amorphous Ga-Zn-O with Ga:Zn = 2:1, Ga atom (neighbours O at 1.81, 1.83 and 1.90 Å; nearest metal Ga at 3.06 Å; 2.05 Å from the defect) with the most spin in its sphere at an O vacancy holding one H (charge 0; as H on metal; the missing O was bonded to 3 Ga; nearest metals Ga at 1.6 Å, Ga at 2.1 Å, Ga at 2.1 Å, Zn at 3.4 Å and Ga at 3.5 Å) by DFT (r2SCAN) (remark: not checked against measurements; a learned potential made the glass; this method's Ga and In couplings were 30 to 70% too small in two measured radicals; the isotropic part lacks core polarization; this form is never the stable one in HSE06) -> Fermi contact term of the ⁶⁹Ga nucleus 1085 MHz, ⁶⁹Ga hyperfine tensor principal component with the smallest absolute value 1033 MHz, ⁶⁹Ga hyperfine principal value (intermediate in magnitude) 1035 MHz, ⁶⁹Ga hyperfine coupling A<sub>zz</sub> (largest-magnitude principal value) 1188 MHz
amorphous In-Ga-O with In:Ga = 1:5, Ga atom (neighbours O at 1.88, 1.90, 1.98, 1.98 and 2.01 Å; nearest metal Ga at 2.88 Å; 4.74 Å from the defect) at an O vacancy holding one H (charge 0; as H on metal; the missing O was bonded to 3 Ga; nearest metals Ga at 1.9 Å, Ga at 1.9 Å, Ga at 2.0 Å, Ga at 3.1 Å and Ga at 3.6 Å) by LAK on r2SCAN geometries (remark: not checked against measurements; a learned potential made the glass; the isotropic part lacks core polarization; this form is never the stable one in HSE06) -> Fermi contact term of the ⁶⁹Ga nucleus 44.2 MHz, ⁶⁹Ga hyperfine tensor principal component with the smallest absolute value 43.0 MHz, ⁶⁹Ga hyperfine principal value (intermediate in magnitude) 43.0 MHz, ⁶⁹Ga hyperfine coupling A<sub>zz</sub> (largest-magnitude principal value) 46.6 MHz
amorphous Ga-Zn-O with Ga:Zn = 1:1, Ga atom (neighbours O at 1.82, 1.91 and 1.99 Å; nearest metal Zn at 2.81 Å; 2.94 Å from the defect) with the most spin in its sphere at an O vacancy holding one H (charge 0; as H on metal; the missing O was bonded to 2 Ga and 1 Zn; nearest metals Ga at 1.8 Å, Zn at 2.0 Å, Ga at 2.9 Å, Zn at 3.0 Å and Zn at 3.1 Å) by LAK on r2SCAN geometries (remark: not checked against measurements; a learned potential made the glass; the isotropic part lacks core polarization; this form is never the stable one in HSE06) -> Fermi contact term of the ⁶⁹Ga nucleus 2382 MHz, ⁶⁹Ga hyperfine tensor principal component with the smallest absolute value 2307 MHz, ⁶⁹Ga hyperfine principal value (intermediate in magnitude) 2309 MHz, ⁶⁹Ga hyperfine coupling A<sub>zz</sub> (largest-magnitude principal value) 2531 MHz
amorphous In-Ga-Zn oxide (In:Ga:Zn = 1:4:1), Ga atom (neighbours O at 1.79, 1.88 and 1.92 Å; nearest metal In at 3.12 Å; 1.79 Å from the defect) with the most spin in its sphere at an O vacancy (charge +1; the missing O was bonded to 1 In and 2 Ga; nearest metals In at 1.4 Å, Ga at 1.8 Å, Ga at 3.2 Å, Ga at 3.3 Å and Ga at 3.4 Å) by LAK on r2SCAN geometries (remark: not checked against measurements; a learned potential made the glass; the isotropic part lacks core polarization; this form is never the stable one in HSE06) -> Fermi contact term of the ⁶⁹Ga nucleus 1100 MHz, ⁶⁹Ga hyperfine tensor principal component with the smallest absolute value 1040 MHz, ⁶⁹Ga hyperfine principal value (intermediate in magnitude) 1043 MHz, ⁶⁹Ga hyperfine coupling A<sub>zz</sub> (largest-magnitude principal value) 1216 MHz